## amorphous indium gallium oxide with an atomic In:Ga ratio of 1:2, Ga atom (bonded to 4 O; 2.98 Å from the defect) at an O vacancy holding one H (charge +1; as H on metal; the missing O was bonded to 2 In and 1 Ga; nearest metals Ga at 1.9 Å, In at 2.2 Å, In at 2.4 Å, Ga at 3.0 Å and Ga at 3.4 Å)
LAK on r²SCAN geometries results
remark: such values missed their lab check; a learned potential made the glass; the sign means little, as η is near 1
⁷¹Ga quadrupole coupling C_Q (eQV_zz/h): -13.6 MHz

## amorphous In-Ga-Zn oxide (In:Ga:Zn = 1:4:1), Ga atom (with a share of the trapped electrons; neighbours O at 1.86 and 1.94 Å; H at 2.15 Å; nearest metal Zn at 2.40 Å; 2.15 Å from the defect) at an O vacancy holding one H (charge -1; as H on metal; the missing O was bonded to 3 Ga; nearest metals Ga at 1.8 Å, Ga at 2.2 Å, Ga at 2.4 Å, Ga at 2.8 Å and Zn at 3.2 Å)
LAK on r²SCAN geometries results
remark: such values missed their lab check; a learned potential made the glass; it may ionize in a larger cell; metals trap two of the electrons, and in HSE06 such forms are almost never as stable as charge +1; the sign means little, as η is near 1
⁷¹Ga quadrupole coupling C_Q (eQV_zz/h): 44.3 MHz
asymmetry parameter η of the electric field gradient tensor: 0.95

## amorphous In-Ga-Zn oxide (In:Ga:Zn = 2:3:1), Ga atom (bonded to 5 O at 1.84 to 2.10 Å), defect-free, quenched sample 2
r²SCAN with semicore states results
remark: such values missed their lab check; a learned potential made the glass
⁷¹Ga quadrupole coupling C_Q (eQV_zz/h): -24.4 MHz

## amorphous form of Ga2O3, Ga atom (bonded to 5 O; 3.95 Å from the defect) at interstitial H (charge -1; as a hydroxyl; nearest metals Ga at 2.4 Å, Ga at 2.7 Å, Ga at 2.8 Å, Ga at 2.9 Å and Ga at 3.1 Å)
DFT (r2SCAN) results
remark: such values missed their lab check; a learned potential made the glass; metals trap two of the electrons, and in HSE06 such forms are almost never as stable as charge +1
⁷¹Ga quadrupole coupling C_Q (eQV_zz/h): -16.8 MHz
asymmetry parameter η of the electric field gradient tensor: 0.80

## amorphous In-Ga-Zn-O (In:Ga:Zn = 2:1:2), Ga atom (bonded to 4 O; 3.50 Å from the defect) at an O vacancy (charge 0; the missing O was bonded to 2 In and 2 Zn; nearest metals Zn at 1.8 Å, In at 1.9 Å, Zn at 2.2 Å, In at 2.5 Å and In at 2.9 Å)
LAK on r²SCAN geometries results
remark: such values missed their lab check; a learned potential made the glass; it may ionize in a larger cell
⁷¹Ga quadrupole coupling C_Q (eQV_zz/h): 19.1 MHz

## amorphous In-Ga-Zn-O (In:Ga:Zn = 2:2:1), Ga atom (bonded to 4 O at 1.82 to 1.90 Å) (the lower in coupling of 2 such), defect-free quenched configuration #4
HSE06 on r²SCAN geometries results
remark: such values missed their lab check; a learned potential made the glass
⁷¹Ga quadrupole coupling C_Q (eQV_zz/h): -18.3 MHz

## amorphous indium gallium oxide with an atomic In:Ga ratio of 1:5, Ga atom (neighbours O at 1.88, 1.90, 1.98 and 2.01 Å; H at 1.67 Å; nearest metal Ga at 2.95 Å; 1.67 Å from the defect) at an O vacancy holding one H (charge -1; as H on metal; the missing O was bonded to 1 In and 3 Ga; nearest metals Ga at 1.5 Å, Ga at 2.1 Å, Ga at 2.1 Å, In at 2.3 Å and In at 3.5 Å)
DFT (r2SCAN) results
remark: such values missed their lab check; a learned potential made the glass; metals trap two of the electrons, and in HSE06 such forms are almost never as stable as charge +1
⁷¹Ga quadrupole coupling C_Q (eQV_zz/h): 17.0 MHz
asymmetry parameter η of the electric field gradient tensor: 0.22

## amorphous In-Ga-Zn-O (In:Ga:Zn = 4:2:3), Ga atom (bonded to 4 O; 3.25 Å from the defect) at an O vacancy (charge 0; the missing O was bonded to 1 In, 1 Ga and 2 Zn; nearest metals Ga at 1.7 Å, Zn at 1.9 Å, Zn at 2.0 Å, In at 2.9 Å and Ga at 3.2 Å)
DFT (r2SCAN) results
remark: such values missed their lab check; a learned potential made the glass
⁷¹Ga quadrupole coupling C_Q (eQV_zz/h): 20.9 MHz
asymmetry parameter η of the electric field gradient tensor: 0.84

## a-InGaZnO4 obtained at a quenching rate of 3 K ps⁻¹, Ga atom (bonded to 4 O at 1.84 to 1.94 Å), defect-free quenched configuration #4
HSE06 on r²SCAN geometries results
remark: such values missed their lab check; a learned potential made the glass
⁷¹Ga quadrupole coupling C_Q (eQV_zz/h): 18.0 MHz

## amorphous In-Ga-Zn-O (In:Ga:Zn = 4:1:1), Ga atom (bonded to 4 O at 1.81 to 1.91 Å), defect-free quenched configuration #2
LAK on r²SCAN geometries results
remark: such values missed their lab check; a learned potential made the glass
⁷¹Ga quadrupole coupling C_Q (eQV_zz/h): 17.3 MHz

## amorphous In-Ga-Zn-O (In:Ga:Zn = 1:2:1), Ga atom (bonded to 4 O; 3.46 Å from the defect) at interstitial H (charge -1; as H on metal; nearest metals Zn at 1.7 Å, Ga at 1.9 Å, Zn at 2.6 Å, Ga at 2.9 Å and In at 3.0 Å)
DFT (r2SCAN) results
remark: such values missed their lab check; a learned potential made the glass; usually not the lowest form at this charge; includes a lasting rearrangement of the glass; the sign means little, as η is near 1
⁷¹Ga quadrupole coupling C_Q (eQV_zz/h): -14.0 MHz
asymmetry parameter η of the electric field gradient tensor: 0.90

## amorphous In-Ga-Zn oxide (In:Ga:Zn = 1:3:6), Ga atom (bonded to 5 O at 1.83 to 2.08 Å), defect-free, quenched sample 4
LAK on r²SCAN geometries results
remark: such values missed their lab check; a learned potential made the glass
⁷¹Ga quadrupole coupling C_Q (eQV_zz/h): -9.6 MHz